near-interface O vacancy in the nitrided SiO2/4H-SiC system on the polar (0001) and (000-1) faces, 2.0 Å into the amorphous SiO2 from interface 1, the Si face, (0001), of 4H-SiC against nitrided SiO2, at a site bonded to 2 Si | TASK (remark: one site in one model; shallow levels aren't counted; probably a metastable form) | stable charge state in the p-type limit (E_F at the top of the 4H-SiC valence band) 2 e